Simulation summary

- amorphous InGaZnO₄ quenched at 270 K/ps, Zn atom (bonded to 4 O at 1.95 to 1.98 Å), defect-free, quenched sample 6: r2SCAN with semicore states (remark: such values missed their lab check; a learned potential made the glass) quadrupole coupling C_Q of ⁶⁷Zn 8.7 MHz